DFT results

* baddeleyite-type hafnia, complex of a S substitutional on O and a Sc substitutional on Hf, charge 0, spin 1/2, on the O site with 3 Hf at a mean 2.08 Å, about C1 symmetry, nucleus: Sc with 6 O at 2.06 to 2.39 Å and 1 S at 2.41 Å, part of the defect, 2.41 Å from the atom with the most spin: HSE06 (remark: not checked against measurements; this charge is never the stable one) ⁴⁵Sc quadrupolar coupling constant C$_Q$ 19.7 MHz, asymmetry of the EFG tensor 0.28
* 4H-silicon carbide, complex of a Sc substitutional on Si and an interstitial O atom, 4H polytype, charge 0, spin 1/2, on the quasi-cubic site of Si, about Cs symmetry, nucleus: Sc with 1 O at 2.03 Å and 5 C at 2.08 to 2.77 Å, part of the defect, 2.42 Å from the atom with the most spin: r2SCAN on HSE06 geometries (remark: not checked against measurements) ⁴⁵Sc quadrupolar coupling constant C$_Q$ -39.3 MHz